At the HSE06 level, Au₂Ag₂In (space group C2/m, #12) shows an average DOS within approximately ±0.2 eV of the Fermi level of 0.239 states/eV per atom. According to PBEsol, Ba2SrPbS4 (space group P2/m) has a Debye temperature derived from elastic moduli of 254.8 K.